{"formula": "Ni substituting for Ru at the Σ7 (321)[-111] symmetric tilt grain boundary in CsCl-type RuAl", "case": "solute at its minimum-energy site, area per solute 1.00 nm²", "xc": "DFT-r2SCAN", "minimum Ni-Al distance from the solute [Å]": 2.41, "minimum Ni-Ru distance from the solute [Å]": 2.73, "Ni solute charge from Bader analysis [e]": -1.63, "Voronoi cell volume of the Ni solute [Å3]": 12.2}